First-principles data

When SiBr3N(CH3)2 adsorbed on Mo/Si-terminated tetragonal MoSi2(110) is calculated with optB88-vdW//rev-vdW-DF2 (remark: the same calculation in rev-vdW-DF2 missed its lab check; an adsorbate has partly split), the ΔE_ads (negative for stable adsorption) is -2.33 eV and the formation energy w.r.t. CH4(g), NH3(g), SiH4(g), HBr(g) and H2(g) is -3.41 eV.
We ran r2SCAN with a full core hole on an O atom (neighbours Ga at 1.82 Å (which has 5 O), Zn at 1.92 Å (4 O), Zn at 2.03 Å (5 O)) in amorphous indium gallium zinc oxide with an atomic ratio of In:Ga:Zn = 1:4:1 (defect-free quenched configuration #5, spectral broadening 1 eV, measured ZnO peak used as the energy calibration standard) (remark: not checked against measurements; a learned potential made the glass) and found that its X-ray absorption cross-section σ at O K-edge peak 1 of 2 is 1.17 Mb and its oxygen K-edge photoabsorption cross section at peak 2 of 2 is 0.76 Mb.
When interstitial Ir in monoclinic HfO2 (P21/c) (charge 0, spin 1/2, about C1 symmetry, nucleus: Hf with 7 O at 2.09 to 2.27 Å and 1 Ir at 2.55 Å, 2.55 Å from the atom with the most spin) is calculated with r2SCAN on HSE06 geometries (remark: hardly checked against measurements for such a metal; this charge is never the stable one; the isotropic part lacks core polarization), the isotropic component of the ¹⁷⁷Hf hyperfine tensor is 24.8 MHz and the dipolar ¹⁷⁷Hf hyperfine coupling constant T (A∥ = a_iso + 2T) is 4.95 MHz.
We ran rev-vdW-DF2 on an ordered monolayer of the thiol C12H10S (R-SH → RS* + ½ H2, R = biphenyl-4-yl) on bare NiAl(110) (4.33 molecules per nm², 2 per cell) (remark: not checked against measurements) and found that its SAM formation energy per molecule vs the unfunctionalized surface and gas-phase precursor (negative if exothermic) is -1.84 eV, its SAM formation energy per area vs the unfunctionalized surface and gas-phase precursor (favorable when negative) is -8.0 eV/nm² and its bare-surface work function Φ0 is 4.90 eV.
When an In atom (bonded to 4 O; to 5 O without the defect; 2.14 Å from the defect) at an O vacancy (charge +2; the missing O was bonded to 4 In; nearest metals In at 2.1 Å, In at 2.4 Å, In at 2.4 Å, In at 2.7 Å and In at 3.6 Å) in amorphous indium gallium zinc oxide with an atomic ratio of In:Ga:Zn = 10:1:1 is calculated with r2SCAN (remark: not checked against measurements; a learned potential made the glass; without the cell's charged background, about 0.2 eV higher per unit of positive charge; with the core hole its sign may differ), the initial-state In 1s core-level binding energy shift relative to the In average in the defect-free film is 0.81 eV and the initial-state In 1s core-level binding energy shift relative to the same atom in the defect-free structure is 0.57 eV.
When the reaction F(g) → F(surface) on F-covered Rh(100) at a coverage of 27.9 F atoms/nm², starting from the clean surface (A = 1.15 nm² per surface cell) is calculated with r2SCAN+rVV10 (remark: this method missed its lab check; a rebuilt layer, which a real surface needn't reach; its electronic state is in doubt; r2SCAN+rVV10's magnetism here may be an artefact), the mean ΔE_rxn from zero up to this coverage is -3.32 eV.
We ran r2SCAN with HSE06 band edges on the Bi_Ga defect in ordered Ga0.25Al0.75P (P-43m) (alloy with an ordered atomic arrangement) and found that its ZPL energy for hole capture by the 0 charge state is 1.18 eV, its Franck-Condon shift dFC for capture of a hole by a center of charge 0 is 0.12 eV and its spectral width of the emission at T = 300 K (h⁺ capture, initial q = 0) is 0.19 eV.
We ran r2SCAN ΔSCF on r2SCAN+rVV10 geometries on a W atom (in Cl4W; bonded to 4 Cl, and to 2 Si and 2 Ti of the surface) of reacted WCl5 (split into Cl4W (on Si and Ti) and Cl (on Ti)) on bare TiSi2 (001) substrate (C54 phase) (coverage 0.64 × 10¹⁴ cm⁻²) (remark: not checked against measurements; the thin slab distorts; the surface is metastable, as it has a lower form; other products may be lower; about the mean of a spin-split line; less sure for a transition metal in a compound) and found that its W 4f7/2 BE shift from W with 6 bonded F neighbors in WF6 vapor (WF of the adsorbate-free surface added) is -10.42 eV, its initial-state W 4f7/2 binding energy shift (vs. W bound to 6 F in gaseous WF6, work function of the adsorbate-free surface added) is -6.05 eV and its final-state (FS) term of the W 4f7/2 CLS (ref. W bound to 6 F in WF6 gas, adsorbate-free surface WF added) is -4.37 eV.
We ran HSE06 on r2SCAN geometries on a Zn atom (bonded to 4 O; 3.29 Å from the defect) at an O vacancy holding one H (charge +1; as H on metal; the missing O was bonded to 2 Ga and 1 Zn; nearest metals Ga at 1.7 Å, Zn at 2.1 Å, Ga at 2.8 Å, Zn at 2.9 Å and In at 3.4 Å) in amorphous indium gallium zinc oxide with an atomic ratio of In:Ga:Zn = 2:1:2 (remark: such values missed their lab check; a learned potential made the glass; includes a lasting rearrangement of the glass) and found that its ⁶⁷Zn quadrupole coupling constant (C_Q) is 28.3 MHz.
When the F_i–Al_Ga center in α-gallium nitride (charge 0, spin 1/2, about Cs symmetry, nucleus: N with 3 Ga at 1.88 to 1.94 Å and 1 F at 2.10 Å, with the most spin) is calculated with DD-PBE0 on HSE06 geometries (remark: this charge is never the stable one), the isotropic hyperfine parameter A_iso of ¹⁴N is 29.9 MHz, the nitrogen-14 anisotropic hyperfine parameter (A∥ − a)/2 is 38.8 MHz, the quadrupolar coupling constant CQ for nitrogen-14 is 3.78 MHz and the ∫(ρ↑ − ρ↓) dV over the atom's Voronoi cell is 0.780 electrons.
When an O atom (bonded to 1 In, 1 Ga and 1 Zn; 3.75 Å from the defect) at interstitial H (charge -1; as a hydroxyl; nearest metals Zn at 2.5 Å, Zn at 2.6 Å, In at 2.7 Å, In at 2.8 Å and In at 3.1 Å) in amorphous indium gallium zinc oxide with an atomic ratio of In:Ga:Zn = 1:3:6 is calculated with HSE06 on r2SCAN geometries (remark: such values missed their lab check; a learned potential made the glass; metals trap two of the electrons, and in HSE06 such forms are almost never as stable as charge +1), the nuclear quadrupole coupling constant C_Q of ¹⁷O is 5.25 MHz.
We ran rev-vdW-DF2//r2SCAN+rVV10 on the reaction Br(g) → Br(surface) on Br-covered Ag(111) at a coverage of 3.5 Br atoms/nm², starting from the clean surface (A = 0.86 nm² per surface cell) (remark: r2SCAN+rVV10 missed its lab check) and found that its mean ΔE_rxn from zero up to this coverage is -2.86 eV.
We ran PBEsol on the band of the rock of CH3 bonded to Ru (2 modes per cell) at the reacting site after the step Pt(MeCp)Me3 → Pt(MeCp)Me2* + Me* on Ru(0001), with a quarter layer of O in hcp hollows (2×2) (A_cell = 1.0 nm²) (remark: such values missed their lab check in r2SCAN+rVV10; the product may have lower forms) and found that its mean harmonic wavenumber weighted by IR intensity is 658 cm-1.
We ran PBEsol on HSE06 geometries on the B_Al–B_Al center in w-aluminum nitride (charge -1, spin 1/2, about C1 symmetry, nucleus: Al with 4 N at 1.88 to 2.01 Å, 3.18 Å from the atom with the most spin) (remark: this charge is never the stable one) and found that its ²⁷Al quadrupolar coupling constant is 7.85 MHz and its ∫(ρ↑ − ρ↓) dV over the atom's Voronoi cell is 0.023 electrons.
We ran rev-vdW-DF2 on the band of the Si-N stretch of NH2 bonded to Si (3 modes per cell) at the reacting site before the step N-H* + Hf(NMe2)4 → N-Hf(NMe2)3* + HNMe2 on amorphous Si3N4 surface terminated with 4.3 NH2 and 4.3 NH groups per nm² (A_cell = 1.2 nm²) (remark: not checked against measurements; one small patch, and a learned potential made the glass) and found that its infrared band strength per cell for out-of-plane polarisation is 62 km/mol.
When a Si atom (in Cl5Si2; bonded to 2 Cl and Si, and to N of the surface) of the adsorbed product of the step N-H* + Si2Cl6 → N-Si(SiCl3)Cl2* + HCl (SiCl3 = trichlorosilyl) on α-cristobalite SiO2(101) with 4.9 NH2 per nm² (coverage 0.61 per nm²) is calculated with HSE06 ΔSCF on r2SCAN+rVV10 geometries (remark: its lab check passed, but had no case like this; one of several forms of this termination; the surface is metastable, as it has a lower form; the product may have lower forms), the EB(Si 2p3/2) (adsorbate-free surface E_vac = 0, calibrated to one experimental line) is 107.18 eV and the Si 2p3/2 binding energy shift relative to the substrate peak is 0.15 eV.
When a Cl atom (bonded to 3 Ta of the surface) of the adsorbed product of the step WCl5 → WCl4* + Cl* on bare Ta(110) surface (coverage 0.81 × 10¹⁴ cm⁻²) is calculated with PBEsol ΔSCF on r2SCAN+rVV10 geometries (remark: its lab check passed, but had no case like this; the product may have lower forms), the Cl 2p3/2 core-level binding energy (CLBE, Fermi-level reference, aligned to one measured peak) is 199.85 eV.
When In on Zn's site in zinc-blende ZnSe (F-43m) (charge +1, no free-carrier scattering, 1e20 defects/cm³) is calculated with r2SCAN + T-matrix and Boltzmann transport (remark: this method missed its lab check on dopants that give free carriers), the phonon thermal conductivity at 300 K with the defect's mass mismatch but unchanged force constants is 16.3 W/(m K).
When the etch step *Ta + *OH + HF(g) + H2O(g) → *Ta-F + H2O(g) + H2O(g) (HF turning OH into H2O, with H2O as the proton's relay) on amorphous Ta2O5 with 4.7 OH per nm² (at a site with one Ta that starts bonded to O at 1.88, O at 1.89, O at 1.90, O at 1.91 and O at 2.05 Å, 1.27 nm² cell) is calculated with rev-vdW-DF2//r2SCAN+rVV10 (remark: not checked against measurements; a better way to the gas may need less; one patch of a glass that a learned potential made; the surface is metastable, as it has a lower form), the ΔE for desorbing both volatile reaction products is 1.46 eV.
When Cl on C's site next to Ga on Si's site in 4H-SiC (P63mc) (in its lowest form at each charge) is calculated with HSE06 (remark: its two charges lie on unlike sites or axes; not checked against measurements), the (2+/+) defect level above the top of the valence band is 2.17 eV, the linear pressure coefficient of ε(+2/+1) − E_VBM is 8 meV/GPa and the pressure coefficient of the depth of the (+2/+1) charge transition level below the conduction band edge is -5 meV/GPa.
We ran HSE06 on r2SCAN geometries on a Ga atom (bonded to 4 O; 2.45 Å from the defect) at an O vacancy holding one H (charge -1; as H on metal; the missing O was bonded to 2 In and 1 Ga; nearest metals In at 1.9 Å, Ga at 1.9 Å, In at 2.4 Å, Zn at 2.6 Å and Zn at 3.3 Å) in amorphous indium gallium zinc oxide with an atomic ratio of In:Ga:Zn = 2:1:3 (remark: such values missed their lab check; a learned potential made the glass; it may ionize in a larger cell; metals trap two of the electrons, and in HSE06 such forms are almost never as stable as charge +1) and found that its ⁷¹Ga quadrupolar coupling constant C_Q is 14.7 MHz.
We ran rev-vdW-DF2 on the band of the bend of OH bonded to two Al and Zn (the 3rd highest in wavenumber of 3 such; 2 modes per cell) at the reacting site after the step O-SiMe3* + ZnEt2 → O-ZnEt* + SiMe3Et (earlier: SiMe3(NMe2) binds at O-H and loses NMe2 as HNMe2) on hydroxylated α-Al2O3(0001) (15.3 bridging OH/nm²) (A_cell = 1.4 nm²) (remark: such values missed their lab check in r2SCAN+rVV10; the product may have lower forms) and found that its mean harmonic wavenumber weighted by IR intensity is 863 cm-1.
We ran RPBE on diffusion of the pair of substitutional Ag and a vacancy on Al sites along the Σ5 (210)[001] symmetric tilt grain boundary in L12 Al3Sc (remark: not checked against measurements) and found that its segregation energy relative to the same defect in bulk Al3Sc (negative = favourable) is -1.26 eV.
When an O atom (bonded to 1 In, 1 Ga and 2 Zn; 3.36 Å from the defect) at an O vacancy (charge +2; the missing O was bonded to 1 In, 2 Ga and 1 Zn; nearest metals In at 2.3 Å, Zn at 2.4 Å, Ga at 2.6 Å, Ga at 2.7 Å and Ga at 3.1 Å) in amorphous indium gallium zinc oxide with an atomic ratio of In:Ga:Zn = 3:2:1 is calculated with r2SCAN (remark: such values missed their lab check; a learned potential made the glass), the nuclear quadrupole coupling constant C_Q of ¹⁷O is -2.57 MHz and the EFG asymmetry parameter η is 0.33.